Simulation summary

InGaZnO4 (P2/m), tungsten–vacancy defect pair (W_In–V_Ga), cation-ordered model, 6-fold O-coordinated In site, mean neighbour distance 2.19 Å, spin moment 2 μB at charge +2 and 1 μB at charge +1; r2SCAN (remark: one charge would lose its carrier to a band; such values missed their lab check); effective phonon energy (charge +2, along the +2/+1 configuration coordinate): 20 meV; relaxation energy (charge +1, from the geometry of charge +2): 0.46 eV; Huang Rhys factor (charge +1, from the geometry of charge +2): 14; effective phonon energy (charge +1, along the +2/+1 configuration coordinate): 20 meV; emission width at 0 K (electron capture at charge +2): 0.35 eV
anatase TiO2 (I4_1/amd), vanadium at the titanium position, total spin moment of 1 μB in the +2 charge state and 0 μB in the +1 charge state; DD-r2SCAN (remark: the same atoms are lower as another defect; such values missed their lab check); effective phonon energy (charge +2, along the +2/+1 configuration coordinate): 38 meV; relaxation energy (charge +1, from the geometry of charge +2): 1.46 eV; Huang Rhys factor (charge +1, from the geometry of charge +2): 29; effective phonon energy (charge +1, along the +2/+1 configuration coordinate): 45 meV; emission width at 0 K (electron capture at charge +2): 0.63 eV